| Crystal | Space group | Method | Volume [Å³/atom] |
|---|---|---|---|
| Ba4 O6 Sb1 | R-3c, #167 | MACE-MPA-0 (machine-learned potential) | 19.3 |
| C6H5BrN2 | P-1, #2 | r²SCAN+D4 | 12.3 |